Computed values

compound & case & method & average length of the bonds undergoing the stretching vibration [angstrom] & Cartesian spring constant between the bonded atoms along the internuclear axis [eV/Å²] \\
\hline
α-cristobalite SiO2(101) slab bearing 4.9 single silanols (≡Si-OH) per square nanometer of surface & band of the symmetric C-H stretch of CH3 bonded to Si (3 modes per cell) at the reacting site before the step O-SiMe3* + ZrCl4 → O-ZrCl3* + SiMe3Cl (earlier: SiMe3(NMe2) binds at O-H and loses NMe2 as HNMe2), 1.6 nm² surface cell & r2SCAN+rVV10 & 1.095 & 30.0 \\